1. baddeleyite-type HfO2, (Sn_{Hf}–S_{O}) defect complex, charge -2, on the O site with 3 Hf at 2.04 to 2.14 Å, atom: Hf with 6 O at 2.08 to 2.29 Å and 1 S at 2.38 Å, 2.4 Å from the defect: DFT (r2SCAN) QTAIM atomic charge of Hf in the ground state 2.53 e, shift in the QTAIM atomic charge of Hf from its value in the defect-free crystal -0.12 e